YbTe in F-43m by r²SCAN+rVV10 -> E_form -1.43 eV per atom
ordered Hf0.5Ti0.5B2 in Immm by r2SCAN -> E_form -1.06 eV per atom
Sr2MoO5 in Cmcm, spin-restricted by PBE -> E_form -2.52 eV per atom
LiNiMn2F7 in P-1 by r²SCAN+U -> E_form -2.78 eV per atom
LiY2CuTe4 in R3m by r²SCAN+rVV10 -> E_form -1.28 eV per atom
Na6O(SO4)2 in Fm-3m by r2SCAN -> E_form -1.87 eV per atom
C in Fd-3m by r²SCAN+D3 -> E_form 0.10 eV per atom; vs experiment: formation enthalpy = 1.9 kJ/mol (diamond, from graphite)
LiBiO2 in P1 by r2SCAN -> E_form -1.59 eV per atom
TcRhSi2 in P2_1 by r2SCAN -> E_form -0.66 eV per atom
SrRhSnF in P4/nmm by r2SCAN -> E_form -1.96 eV per atom
NiTcO3 in R3c by r2SCAN -> E_form -1.45 eV per atom
BaIr2B2 in I4/mmm by PBE -> E_form -0.51 eV per atom
KNi2Te3 in P-3m1 by r2SCAN -> E_form -0.44 eV per atom
NaLi2WO3F3 in P2_1/m by r²SCAN+rVV10 -> E_form -2.78 eV per atom
cubic K3Sb by r²SCAN+rVV10 -> E_form -0.55 eV per atom; vs experiment: K3Sb (hexagonal DO18, P63/mmc): formation enthalpy = -188 kJ/mol (298 K)
NaMnFeH7 in R3m by PBE -> E_form 0.09 eV per atom